When SrCaO2 (I4_1/amd, tetragonal) (ε_[110] = +1.5%, uniaxial) is calculated with DFT-HSE06, the calculated band gap is 4.98 eV.
We ran DFT-PBEsol on TaIrPtAl (R3m, rhombohedral) and found that its calculated band gap is 0.00 eV.
We ran HSE12s+SOC on W2Ru2CuAl3 (P4mm, tetragonal) and found that its calculated band gap is 0.00 eV.
When half-Heusler ZrIrAs is calculated with r2SCAN0, the calculated band gap is 2.05 eV.